Computed values

When S1 Sc2 Se2 (space group Immm) is calculated with M06-SX, the computed minimum direct band gap is 2.139 eV. We ran HSE06+BSE on Si2TeS3 (space group C2) and found that its exciton binding energy (lowest direct state) is 0.353 eV and its real part of the complex refractive index at 589 nm with excitonic effects is 2.649. We ran PBEsol+SOC on Rh3 Sb1 (space group Pm3̄m) (+2.4% biaxial strain in the (001) plane, other dimensions held) and found that its frequency of the lowest Γ-point optical mode (negative values denote imaginary frequencies) is 99.35 cm-1. When AlB2PAs2 (space group Imm2) (+1% uniaxial strain along [010]) is calculated with GW (G0W0 from PBE), the computed band gap is 1.24 eV.